First-principles data

ordered Si$_{0.75}$Sn$_{0.25}$ (space group P$\bar{4}$m2, #115), -1.6% (001) biaxial strain; GGA-PBE; strain normal to the (001) plane 1.253 %
Bi$_5$SbAs$_6$ (space group Cm, #8); r²SCAN; density of states within about 0.4 eV of the Fermi level 0.167 states/eV per atom